Simulation summary

According to TASK, O vacancy near the amorphous Al2O3/amorphous InGaZnO4 interface (1.5 Å into the amorphous InGaZnO4 from interface 1, at a site bonded to 1 Ga + 2 In) (remark: one site in one model; a metastable level in HSE06; the glass itself may hold the carrier; a nearby site is lower; a lower state of another sort isn't counted; the carrier is trapped on other atoms nearby; a lower structure may be missing; the same calculation in HSE06 missed its lab check) has a thermodynamic charge-state transition energy (+2/+1) measured from the valence band top of amorphous InGaZnO4 of 1.92 eV.
At the HISS level, O vacancy near the amorphous SiO2/amorphous InGaZnO4 interface (0.8 Å into the amorphous InGaZnO4 from interface 1) (remark: one site in one model; one charge is only metastable; the glass itself may hold the carrier; a lower structure may be missing; the same calculation in HSE06 missed its lab check) shows a thermodynamic charge-state transition energy (+2/+1) measured from the valence band top of amorphous InGaZnO4 of 4.48 eV and a thermodynamic charge-state transition energy (+2/0) measured from the valence band top of amorphous InGaZnO4 of 3.87 eV.